Within r²SCAN, a neutral native Cu interstitial in breathing pyrochlore CuGaCr₄S₈ (28 atoms per supercell) (remark: not the ground state; doubtful: the moment doesn't fit the electron count, so bands are partly filled on this k-mesh) is found to have a total magnetization of the cell of 23.9 Bohr magnetons and a largest on-site spin moment of 2.893 Bohr magnetons.
Within LDA, TiGe2 (Pnma) is found to have an average DOS within approximately ±0.4 eV of the Fermi level of 0.374 states/eV per atom.
CsRbTe₃ (cesium rubidium telluride) (Cmc2₁) was studied in PET-OMAD-S (machine-learned potential), where its G_VRH equals 8.40 GPa, its Hill Young's modulus EH equals 21.47 GPa, its Hill-averaged Poisson ratio equals 0.278, its vL (polycrystal) equals 2.366 km/s, its transverse sound velocity vt of the polycrystalline aggregate equals 1.311 km/s and its Debye temperature (elastic) equals 126.2 K.
Mn(0001) (P6₃/mmc) (4.0 Å thin film) was studied in r²SCAN, where its surface energy per unit area equals 2.89 J/m².